Computed values

Mn2TiS6 in C2/m was studied in r²SCAN+rVV10, where its elastic tensor component C44 equals 36.5 GPa, its elastic tensor component C55 equals 35.7 GPa, its elastic tensor component C66 equals 27.2 GPa, its elastic tensor component C15 equals 15.9 GPa, its elastic tensor component C25 equals 6.6 GPa and its elastic tensor component C35 equals 31.4 GPa.